Formula; Symmetry; Case; Functional; Remark; Result
TiSiO4; P-6m2, #187; +3% uniaxial strain along [1-100]; GGA-PBE; doubtful; hole mass (harmonic mean over directions) 1.713 m_e
Rb2PtC2; P-3m1, #164; on the lattice of Cs2PtC2; PW91; doubtful; hole mass (harmonic mean over directions) 0.470 m_e
wurtz-stannite Li2CdSnS4; -; +2.4% biaxial strain in the (001) plane; rev-vdW-DF2; -; hole mass (harmonic mean over directions) 0.580 m_e
SrLaGaO4; I4mm, #107; +1% uniaxial strain along [110]; WC; -; "hole mass (harmonic mean over directions) 2.286 m_e; energy relative to the unstrained cell 0.787 meV/atom; uniaxial stress, positive in tension 1.893 GPa"
La2YAlO6; P4/mmm; -; GGA-PBEsol; doubtful; hole mass (harmonic mean over directions) 0.681 m_e
ordered Sc0.25Ga0.25Al0.5N; Pm, #6; +4.5% biaxial strain in the (010) plane, other dimensions held; revPBE; doubtful; hole mass (harmonic mean over directions) 1.391 m_e
Sr2TiSnO6; P4/mmm; -; DFT-LDA; doubtful; hole mass (harmonic mean over directions) 1.070 m_e
NaIO2H2; Cmcm, #63; -; DFT-LDA; doubtful; hole mass (harmonic mean over directions) 0.999 m_e
MgZrTa2O8; P2, #3; -; GGA-PBEsol; -; "hole mass (harmonic mean over directions) 2.155 m_e; shear modulus (Hill average) 69.37 GPa; Young's modulus (Hill average) 182.6 GPa; Poisson's ratio (Hill average) 0.316; longitudinal speed of sound in a polycrystal 5.970 km/s"
Hf3SSe5; R3, #146; +0.5% biaxial strain in the (0001) plane; rev-vdW-DF2; -; "hole mass (harmonic mean over directions) 0.511 m_e; energy relative to the unstrained cell 0.478 meV/atom; mean in-plane stress, positive in tension 0.694 GPa"
ordered Sc0.4In0.4Al0.2N; R3m, #160; -; DFT-LDA; -; hole mass (harmonic mean over directions) 0.568 m_e
MgSn5O6; P4mm; -; r2SCAN+D3(BJ); -; hole mass (harmonic mean over directions) 1.239 m_e
ordered In0.5Al0.5Sb; P-4m2, #115; +2.4% uniaxial strain along [001], other dimensions held; GGA-PBEsol; -; "hole mass (harmonic mean over directions) 0.064 m_e; energy relative to the unstrained cell 3.258 meV/atom; uniaxial stress, positive in tension 1.643 GPa"
Pb3Se2Te; Immm, #71; -; GGA-PBE; -; hole mass (harmonic mean over directions) 0.130 m_e
MgGaAlSe4; I-4, #82; at 4 GPa; AM05; -; hole mass (harmonic mean over directions) 0.406 m_e
K2NaCl3; I4/mmm, #139; -1% biaxial strain in the (001) plane; PBE+D3(BJ); -; "hole mass (harmonic mean over directions) 1.820 m_e; energy relative to the unstrained cell 1.233 meV/atom; mean in-plane stress, positive in tension -0.571 GPa"